Simulation summary

PET-OMAD-S (machine-learned potential) run on tetragonal Tl2SBr5Cl (space group I4mm) (remark: doubtful: the cell and its end members may not have kept one structure) finished: enthalpy of mixing ΔH_mix from the Fm-3m end members Tl2SCl6 and Tl2SBr6 = 2.429 meV per atom